DFT results

cubic NaCl (100) on a tetragonal AgGaSe$_{2}$ (110) substrate was studied in r²SCAN+rVV10 with HSE06 band edges, where its barrier height for holes going from NaCl to AgGaSe$_{2}$ equals -2.29 eV and its barrier height for electrons going from AgGaSe$_{2}$ to NaCl equals 3.01 eV.
tetragonal LaCuOSe (100) on a rhombohedral CuCrO$_{2}$ (1$\bar{1}$02) substrate was studied in r²SCAN+rVV10 with HSE06 band edges, where its barrier height for holes going from LaCuOSe to CuCrO$_{2}$ equals 0.803 eV and its barrier height for electrons going from CuCrO$_{2}$ to LaCuOSe equals 0.167 eV.
Within r²SCAN+rVV10 with HSE06 band edges, cubic MgO (100) on a hexagonal InGaO$_{3}$ (11$\bar{2}$0) substrate is found to have a barrier height for holes going from MgO to InGaO$_{3}$ of 0.239 eV and a barrier height for electrons going from InGaO$_{3}$ to MgO of 3.63 eV.
Within r²SCAN+rVV10 with HSE06 band edges, P4/nmm BiOCl(001) on Fm-3m BaS(100) is found to have a barrier height for holes going from BiOCl to BaS of -2.65 eV and a barrier height for electrons going from BaS to BiOCl of -2.36 eV.
Fm-3m Li2O(111) on P63/mmc BN(0001) was studied in r²SCAN+rVV10 with HSE06 band edges, where its barrier height for holes going from Li$_{2}$O to BN equals 1.55 eV and its barrier height for electrons going from BN to Li$_{2}$O equals 2.70 eV.
P-3m1 MgI2(0001) on P63mc CdSe(11-20), fit 4 was studied in r²SCAN+rVV10 with HSE06 band edges, where its barrier height for holes going from MgI$_{2}$ to CdSe equals -0.716 eV and its barrier height for electrons going from CdSe to MgI$_{2}$ equals 1.97 eV.
cubic NaCl (110) on a rhombohedral Sr$_{3}$V$_{2}$O$_{8}$ (0001) substrate, fit 2 was studied in r²SCAN+rVV10 with HSE06 band edges, where its barrier height for holes going from NaCl to Sr$_{3}$V$_{2}$O$_{8}$ equals -0.208 eV and its barrier height for electrons going from Sr$_{3}$V$_{2}$O$_{8}$ to NaCl equals 1.24 eV.
Within r²SCAN+rVV10 with HSE06 band edges, cubic CaF$_{2}$ (111) on a monoclinic Sc$_{2}$Si$_{2}$O$_{7}$ (110) substrate is found to have a barrier height for holes going from CaF$_{2}$ to Sc$_{2}$Si$_{2}$O$_{7}$ of -1.92 eV and a barrier height for electrons going from Sc$_{2}$Si$_{2}$O$_{7}$ to CaF$_{2}$ of 1.18 eV.
monoclinic Cu$_{2}$GeS$_{3}$ (010) on a monoclinic Cu$_{2}$SiS$_{3}$ (010) substrate was studied in r²SCAN+rVV10 with HSE06 band edges, where its barrier height for holes going from Cu$_{2}$GeS$_{3}$ to Cu$_{2}$SiS$_{3}$ equals 0.208 eV and its barrier height for electrons going from Cu$_{2}$SiS$_{3}$ to Cu$_{2}$GeS$_{3}$ equals -1.07 eV.
cubic GaAs (110) on an orthorhombic Sr$_{3}$GeO (100) substrate was studied in r²SCAN+rVV10 with HSE06 band edges, where its barrier height for holes going from GaAs to Sr$_{3}$GeO equals -0.851 eV and its barrier height for electrons going from Sr$_{3}$GeO to GaAs equals -0.203 eV.
Within r²SCAN+rVV10 with HSE06 band edges, cubic KMgF$_{3}$ (110) on a cubic CsF (100) substrate, fit 2 is found to have a barrier height for holes going from KMgF$_{3}$ to CsF of -2.28 eV and a barrier height for electrons going from CsF to KMgF$_{3}$ of 0.174 eV.
Within r²SCAN+rVV10 with HSE06 band edges, Fm-3m SrO(100) on Fd-3m Y2Ti2O7(100) is found to have a barrier height for holes going from SrO to Y$_{2}$Ti$_{2}$O$_{7}$ of 1.03 eV and a barrier height for electrons going from Y$_{2}$Ti$_{2}$O$_{7}$ to SrO of 1.31 eV.